Crystal  Symmetry  Method  Result
La3 Pb1 Ru1  #63  r²SCAN  density ρ 7.46 g/cm3; formation energy with respect to competing phases 89 meV atom⁻¹; cohesive energy per atom 4.69 eV per atom; total DOS at the Fermi energy 0.82 per eV per atom
DyNiPtO4  Pnma  r2SCAN+U  density ρ 10.15 g/cm3; formation energy with respect to competing phases 294 meV atom⁻¹
O6 Ru1 Si1  #2  r2SCAN+rVV10  density ρ 3.27 g/cm3; formation energy with respect to competing phases 104 meV atom⁻¹; cohesive energy per atom 5.10 eV per atom
Ga1 Hf3 In2  #63  r²SCAN  density ρ 11.35 g/cm3; formation energy with respect to competing phases 78 meV atom⁻¹; cohesive energy per atom 4.75 eV per atom; total DOS at the Fermi energy 0.55 per eV per atom